Calculated properties

GGA-PBE predicts that the (11-20) surface of 2H-Si0.5Ge0.5 (11.9 Å slab, dangling bonds saturated with H) has a slab thickness between the outermost non-H nuclei of 9.814 angstrom and a closest contact distance among atoms other than hydrogen of 2.408 angstrom.